1. melt-quenched amorphous (ZnO)0.54(GeO2)0.26(WO3)0.2: r2SCAN meta-GGA (remark: a learned potential made the glass) static dielectric constant ε_0 11.6
2. melt-quenched amorphous (SiO2)0.701(B2O3)0.299: r2SCAN meta-GGA (remark: a learned potential made the glass) static dielectric constant ε_0 3.60
3. melt-quenched amorphous Hf0.95Si0.05O0.8N0.8: r2SCAN meta-GGA (remark: a learned potential made the glass) static dielectric constant ε_0 25.3
4. amorphous Si50K30P14Na6 oxide: r2SCAN meta-GGA (remark: a learned potential made the glass) static dielectric constant ε_0 5.40
5. melt-quenched amorphous (In2O3)0.32(ZnO)0.327(SiO2)0.313(Ga2O3)0.041: r2SCAN meta-GGA (remark: a learned potential made the glass) static dielectric constant ε_0 12.0
6. melt-quenched amorphous H50Si33N17 (ρ = 2.175 g/cm³): r2SCAN meta-GGA (remark: a learned potential made the glass) static dielectric constant ε_0 7.64
7. melt-quenched amorphous (SiO2)0.9(CaO)0.1: r2SCAN meta-GGA (remark: a learned potential made the glass) static dielectric constant ε_0 4.66
8. amorphous Ti50Zr35Ta15 oxide: r2SCAN meta-GGA (remark: a learned potential made the glass) static dielectric constant ε_0 27.1
9. melt-quenched amorphous (SiO2)0.343(Ga2O3)0.143(ZnO)0.286(WO3)0.229: r2SCAN meta-GGA (remark: a learned potential made the glass) static dielectric constant ε_0 8.53
10. melt-quenched amorphous Se50Sb30Ge20: r2SCAN meta-GGA (remark: a learned potential made the glass) static dielectric constant ε_0 21.5
11. amorphous Si29Ag8S63: r2SCAN meta-GGA (remark: a learned potential made the glass) static dielectric constant ε_0 7.05
12. melt-quenched amorphous (ZnO)0.889(Al2O3)0.111: r2SCAN meta-GGA (remark: a learned potential made the glass) static dielectric constant ε_0 10.8
13. melt-quenched amorphous (ZnO)0.645(GeO2)0.28(Al2O3)0.075: r2SCAN meta-GGA (remark: a learned potential made the glass) static dielectric constant ε_0 11.1
14. melt-quenched amorphous (SiO2)0.684(Al2O3)0.316: r2SCAN meta-GGA (remark: a learned potential made the glass) static dielectric constant ε_0 5.67
15. amorphous Si45Y31Al24 oxynitride with 30% N: r2SCAN meta-GGA (remark: a learned potential made the glass) static dielectric constant ε_0 11.0
16. melt-quenched amorphous As38Se29S33 (at.%): r2SCAN meta-GGA (remark: a learned potential made the glass) static dielectric constant ε_0 9.41
17. melt-quenched amorphous Si0.65Y0.35O1.11N0.48: r2SCAN meta-GGA (remark: a learned potential made the glass) static dielectric constant ε_0 11.5
18. melt-quenched amorphous Ge17Sb20Te36S27 (at.%): r2SCAN meta-GGA (remark: a learned potential made the glass) static dielectric constant ε_0 24.1
19. melt-quenched amorphous Si0.95Mg0.05O1.49N0.31: r2SCAN meta-GGA (remark: a learned potential made the glass) static dielectric constant ε_0 5.04
20. melt-quenched amorphous Ge27Te28S45 (at.%): r2SCAN meta-GGA (remark: a learned potential made the glass) static dielectric constant ε_0 9.86
21. melt-quenched amorphous Sb32Se68 (at.%): r2SCAN meta-GGA (remark: a learned potential made the glass) static dielectric constant ε_0 26.0
22. melt-quenched amorphous ZrO2–TeO2 (80 mol% ZrO2, 20 mol% TeO2): r2SCAN meta-GGA (remark: a learned potential made the glass) static dielectric constant ε_0 24.4
23. amorphous Ti61Pb39 oxide: r2SCAN meta-GGA (remark: a learned potential made the glass) static dielectric constant ε_0 27.7
24. amorphous Si61Y39 oxide: r2SCAN meta-GGA (remark: a learned potential made the glass) static dielectric constant ε_0 8.80